{"compound": "ordered Zr0.25Ti0.75Ge0.75Si1.25", "space_group": "P2, #3", "system": "aluminum substituting for germanium (AlGe) (next to 2 Ge, 7 Si, 3 Ti and 2 Zr), 1 in 9", "method": "GAM", "remark": "doubtful: it includes the strain energy of another functional's geometry", "substitution energy [eV]": 0.52}
{"compound": "Y2CN2O2", "space_group": "P63/mmc, #194", "system": "aluminum substituting for carbon (AlC), 1 in 6", "method": "optB88-vdW", "remark": "doubtful: it includes the strain energy of another functional's geometry", "substitution energy [eV]": 2.72}
{"compound": "Pb6SSe3Te2", "space_group": "Pmm2", "system": "Au substituting for Pb (site 1 of 6), 1 in 24", "method": "r2SCAN+SOC", "remark": "doubtful: it includes the strain energy of another functional's geometry", "substitution energy [eV]": 1.67}
{"compound": "ordered In0.75Ga0.25P0.25Sb0.75", "space_group": "R3m, #160", "system": "silicon substituting for phosphorus (SiP), 1 in 4", "method": "PBEsol", "substitution energy [eV]": 0.93}
{"compound": "EuIrAl4Si2", "space_group": "P4/mmm, #123", "system": "manganese substituting for iridium (MnIr), 1 in 4", "method": "MACE-MPA-0 (machine-learned potential)", "substitution energy [eV]": 2.17}
{"compound": "SrPdIn4", "space_group": "P21/m, #11", "system": "yttrium substituting for strontium (YSr), 1 in 4", "method": "r2SCAN", "substitution energy [eV]": -0.02}
{"compound": "TaTe2H", "space_group": "R3m, #160", "system": "bismuth substituting for tellurium (BiTe) (site 2 of 2), 1 in 32", "method": "optPBE-vdW", "substitution energy [eV]": 1.63}
{"compound": "YSc2Al3N6", "space_group": "P-3m1", "system": "C substituting for N (next to 6 Al), 1 in 24", "method": "LDA", "remark": "doubtful: it includes the strain energy of another functional's geometry", "substitution energy [eV]": 4.39}
{"compound": "Zn3Mo2O9", "space_group": "P21/m, #11", "system": "bismuth substituting for zinc (BiZn) (site 2 of 3), 1 in 6", "method": "r2SCAN+D3(BJ)", "substitution energy [eV]": 2.78}
{"compound": "PdIn", "space_group": "C2/m", "system": "Pb substituting for In (next to 5 In and 6 Pd), 1 in 15", "method": "LDA", "remark": "doubtful: it includes the strain energy of another functional's geometry", "substitution energy [eV]": 0.64}
{"compound": "A15 Mo3Ir", "system": "tin substituting for iridium (SnIr), 1 in 8", "method": "LDA", "remark": "doubtful: it includes the strain energy of another functional's geometry", "substitution energy [eV]": 0.70}
{"compound": "YSc6N7", "space_group": "Immm, #71", "system": "oxygen substituting for nitrogen (ON) (site 4 of 4), 1 in 14", "method": "MACE-MPA-0 (machine-learned potential)", "substitution energy [eV]": -3.38}
{"compound": "Pb5CdSe3Te3", "space_group": "P1", "system": "Bi substituting for Te (next to 1 Cd and 5 Pb), 1 in 6", "method": "HSE06", "substitution energy [eV]": 1.81}
{"compound": "ε-Fe5Al8", "system": "thallium substituting for aluminum (TlAl) (12-fold site), 1 in 16", "method": "HSE06", "remark": "doubtful", "substitution energy [eV]": 1.90}
{"compound": "2H-CuAlO2", "space_group": "P63/mmc", "system": "Ti substituting for Al, 1 in 18", "method": "HSE06", "substitution energy [eV]": 0.67}
{"compound": "La3SnO3", "space_group": "C2/m, #12", "system": "bismuth substituting for tin (BiSn), 1 in 4", "method": "PBEsol", "substitution energy [eV]": -0.66}